baddeleyite-type HfO₂, Mn incorporated on the Hf sublattice, M_tot = 3 μ_B at q = 0, M_tot = 4 μ_B at q = -1
functional: HISS
remark: the host also self-traps holes; such barriers missed their lab check, and real ones can be far lower
classical hole-capture energy barrier from the crossing of the configuration-coordinate curves, initial charge -1: 0.16 eV
Marcus hole-capture barrier, q = -1: 0.09 eV